First-principles data

Calculations on acetylacetone (enol) adsorbed on fluorinated anatase TiO2(001), with 4.7 terminal F per nm² (non-dissociative adsorption, θ = 0.78 nm⁻²) with RPBE-D3//r2SCAN+rVV10 (remark: not checked against measurements; the real surface's reconstruction is left out) yield an adsorption energy, defined as E(adsorbate/surface) − E(surface) − E(free adsorbate) of -0.82 eV.

With r2SCAN+rVV10//rev-vdW-DF2, we obtain for CH₃CN on Si-terminated CoSi₂(111) with 2.7 Co atoms per nm² preadsorbed (A = 1.12 nm²) (remark: the same calculation in rev-vdW-DF2 missed its lab check on clean surfaces; may include the slab's own magnetism) an energy of adsorption (negative = exothermic) of -1.33 eV and a shift in adsorption energy vs. the clean surface (positive if weaker) of 0.18 eV.

With RPBE-D3//r2SCAN+rVV10, we obtain for MoF₆-adsorbed slab of hydroxylated β-Ga₂O₃(010) with 5.8 terminal OH and 5.8 bridging OH per nm² (non-dissociative adsorption, θ = 0.73 nm⁻²) (remark: not checked against measurements; at best metastable, as a reacted form is lower in r2SCAN+rVV10; a bond of the surface opens) an adsorption energy, defined as E(adsorbate/surface) − E(surface) − E(free adsorbate) of -0.53 eV.

With ωB97M-V//r2SCAN+rVV10, we obtain for SiH(NMe2)3 adsorbed on bare GaN(10-10) (non-dissociative adsorption, θ = 1.01 nm⁻²) (remark: not checked against measurements; at best metastable, as a reacted form is lower in r2SCAN+rVV10) an adsorption energy, defined as E(adsorbate/surface) − E(surface) − E(free adsorbate) of -2.34 eV.

Calculations on IrF6 adsorbed on Si-terminated IrSi(011) (axes b < a < c) precovered with 3.8 N(CH3)2 per nm² (1.57 nm² cell) with r2SCAN+rVV10//rev-vdW-DF2 (remark: the same calculation in rev-vdW-DF2 missed its lab check on clean surfaces; the layer rearranges into a higher form than its reference, and a lower one may exist) yield an energy of adsorption (negative = exothermic) of -5.20 eV.

With optB88-vdW//rev-vdW-DF2, we obtain for CH₃CH(CH₃)NCHCHNC(CH₂)CH₃ on the Ni/Si-terminated NiSi(010) surface (b < a < c setting) (remark: the same calculation in rev-vdW-DF2 missed its lab check) an energy of adsorption (negative = exothermic) of -4.16 eV and a formation energy taking CH₄(g), NH₃(g) and H₂(g) as reference states of 5.33 eV.

With rev-vdW-DF2//r2SCAN+rVV10, we obtain for SiH3(NMe2) adsorbed on a free monolayer of MoSe2 (non-dissociative adsorption, θ = 0.66 nm⁻²) (remark: not checked against measurements) an adsorption energy, defined as E(adsorbate/surface) − E(surface) − E(free adsorbate) of -0.42 eV.

With r2SCAN+rVV10//rev-vdW-DF2, we obtain for Ta(CH₃)₃Cl₂/TaSi₂(101̄2) (Si-terminated, Si precoverage 11.8 nm⁻²) (A = 1.53 nm²) (remark: the same calculation in rev-vdW-DF2 missed its lab check on clean surfaces) an energy of adsorption (negative = exothermic) of -0.73 eV and a shift in adsorption energy vs. the clean surface (positive if weaker) of 0.53 eV.